Simulation summary

At the r2SCAN level, hexagonal Zr₄AlPN₂ [P6̄m2, hexagonal] shows a λ at the reflectance dip of 650 nm and a reflectivity at the dip wavelength of 52 %.

According to r2SCAN, tetragonal YMg₂Zn₂ [I4/mmm, tetragonal] has a λ at the reflectance dip of 430 nm and a reflectivity at the dip wavelength of 50 %.

At the r2SCAN level, NbV5Rh2 [P-4m2] shows a λ at the reflectance dip of 400 nm and a reflectivity at the dip wavelength of 55 %.

According to r2SCAN, LiSc2Ir [Fm-3m] has a λ at the reflectance dip of 480 nm and a reflectivity at the dip wavelength of 35 %.